First-principles data

Calculations on AsBaRu (space group P4/nmm, tetragonal) with r2SCAN+rVV10 yield a plasma energy of 2.32 eV, an RMS Fermi velocity of 3.03 ×10⁵ m/s, a ρλ of 30.0 ×10⁻¹⁶ Ω m², a plasma frequency along the direction where it is lowest of 1.86 eV, a highest plasma frequency ω_p in any direction of 2.51 eV and a ρλ product along the best axis of 26.1 ×10⁻¹⁶ Ω m². Calculations on Ca₂GeRh₂ (space group C2/c, monoclinic) with DFT-r2SCAN yield a plasma energy of 2.50 eV, an RMS Fermi velocity of 3.47 ×10⁵ m/s, a ρλ of 29.2 ×10⁻¹⁶ Ω m², a plasma frequency along the direction where it is lowest of 1.95 eV, a highest plasma frequency ω_p in any direction of 3.30 eV and a ρλ product along the best axis of 17.6 ×10⁻¹⁶ Ω m². Calculations on Co4Rh (space group I4/m) with DFT-r2SCAN yield a plasma energy of 6.43 eV, an RMS Fermi velocity of 5.03 ×10⁵ m/s, a ρλ of 7.21 ×10⁻¹⁶ Ω m², a plasma frequency along the direction where it is lowest of 6.38 eV, a highest plasma frequency ω_p in any direction of 6.51 eV and a ρλ product along the best axis of 6.68 ×10⁻¹⁶ Ω m². Calculations on B₂PdRh₄ (space group Ima2, orthorhombic) with DFT-r2SCAN yield a plasma energy of 3.18 eV, an RMS Fermi velocity of 2.24 ×10⁵ m/s, a ρλ of 12.5 ×10⁻¹⁶ Ω m², a plasma frequency along the direction where it is lowest of 2.67 eV, a highest plasma frequency ω_p in any direction of 3.88 eV and a ρλ product along the best axis of 9.42 ×10⁻¹⁶ Ω m². With DFT-r2SCAN, we obtain for Al₅CaPt₃ (space group Pnma, orthorhombic) a plasma energy of 4.06 eV, an RMS Fermi velocity of 5.79 ×10⁵ m/s, a ρλ of 18.2 ×10⁻¹⁶ Ω m², a plasma frequency along the direction where it is lowest of 2.98 eV, a highest plasma frequency ω_p in any direction of 5.44 eV and a ρλ product along the best axis of 10.6 ×10⁻¹⁶ Ω m². Calculations on Ba₃Mg₄Si₄ (space group Immm, orthorhombic) with DFT-r2SCAN yield a plasma energy of 0.98 eV, an RMS Fermi velocity of 3.90 ×10⁵ m/s, a ρλ of 212 ×10⁻¹⁶ Ω m², a plasma frequency along the direction where it is lowest of 0.56 eV, a highest plasma frequency ω_p in any direction of 1.41 eV and a ρλ product along the best axis of 112 ×10⁻¹⁶ Ω m². Calculations on RhYZr (space group Pmmn, orthorhombic) with DFT-r2SCAN yield a plasma energy of 3.44 eV, an RMS Fermi velocity of 3.69 ×10⁵ m/s, a ρλ of 16.7 ×10⁻¹⁶ Ω m², a plasma frequency along the direction where it is lowest of 1.64 eV, a highest plasma frequency ω_p in any direction of 4.17 eV and a ρλ product along the best axis of 12.3 ×10⁻¹⁶ Ω m². With DFT-r2SCAN, we obtain for LaPt4Ga (space group Cmmm) a plasma energy of 4.24 eV, an RMS Fermi velocity of 6.80 ×10⁵ m/s, a ρλ of 19.6 ×10⁻¹⁶ Ω m², a plasma frequency along the direction where it is lowest of 4.08 eV, a highest plasma frequency ω_p in any direction of 4.51 eV and a ρλ product along the best axis of 19.1 ×10⁻¹⁶ Ω m².